Formula; Space group; System; Functional; Computed min. direct gap [eV]; experiment
hexagonal diamond Si; P63/mmc; at 2 GPa; HSE06 hybrid DFT; 1.780; Si (phase not stated) at ambient pressure: smallest direct gap 3.4 eV (4 K)
2H-AgGaO2; -; -; LDA (VWN); 1.847; AgGaO2 (β, cristobalite structure, Pna21): band gap 2.18 eV
PbAs2O6; P-31m; on the lattice of HgAs2O6; GGA-PBEsol; 2.258; -
LiScS2; R-3m; 2 GPa; GGA-PBEsol; 2.364; -
ZB InP; -; uniaxial strain ε = -1.2% along [110]; HSE06@PBE; 1.313; unstrained InP (zincblende, F-43m): band gap 1.29 eV (300 K)
wolframite-type ScTaO4; -; -; HSEsol; 5.687; -
GeSi3; P3m1; uniaxial strain ε = -0.5% along [0001]; PBEsol+SOC; 0.548; -
KLaTe2; R-3m; -; HSE06 hybrid DFT; 2.836; -
KO; P63/mmc; -; HSE06@PBE; 4.277; -
MgZnSe2; R3m; -; PBE0@PBE; 3.375; -
NaCl-type BaSe; -; -; GW (G0W0@PBE); 3.324; smallest direct gap 3.66 eV (NaCl type, single crystal, 2 K, direct gap at X point)
MgMoN2; P63/mmc; +2% biaxial strain in the (0001) plane, other dimensions held; HSE06@PBE; 2.213; -